DFT results

formula	symmetry	case	method	remark	ω_max(Γ) [cm-1]
ZnHgSeTe	P3m1	-	PET-MAD-S 1.6 (machine-learned potential)	without LO-TO splitting	203
SnSi13	R3	-	GFN1-xTB (tight binding)	without LO-TO splitting	455
LiCuPbN2	P-4m2	-	DFT-PBE	without LO-TO splitting	455
PdIn	Pm-3m	+1% biaxial strain in the (001) plane	PET-MAD-S 1.6 (machine-learned potential)	without LO-TO splitting	133